Calculated properties

Compound & Symmetry & Theory & Volume [Å³ per atom] \\
\hline
Mg$_2$LuSbO$_6$ & No. 146 & PBEsol & 11.5 \\